First-principles data

Q: What does DFT (PBEsol) give for B11 ZrAg (at 3 GPa)?
A: The average DOS within approximately ±0.2 eV of the Fermi level is 0.547 states/eV per atom, the mean magnitude of the group velocity on the Fermi surface is 5.070 10⁵ m/s, the unscreened plasma energy averaged over polarisation directions is 4.681 eV, the ħω_p,ab is 4.795 eV, the intraband plasma energy for polarisation parallel to the c axis is 4.444 eV and the ρ_0λ averaged over transport directions is 12.50 10⁻¹⁶ Ω m².

Task: estimate the DFT (r2SCAN) result for tetragonal Nb-Ir-Co compound NbIrCo2 (#123).
Answer: average DOS within approximately ±0.2 eV of the Fermi level 0.651 states/eV per atom and mean magnitude of the group velocity on the Fermi surface 3.587 10⁵ m/s